First-principles data

compound & symmetry & method & remark & enthalpy of mixing ΔH_mix from the Pm end members MgGeTe3 and ZnGeTe3 [meV/atom] \\
\hline
monoclinic Ge4 Mg1 Te12 Zn3 & Pm & DFT (PBEsol) & doubtful: the cell and its end members may not have kept one structure & 4.139 \\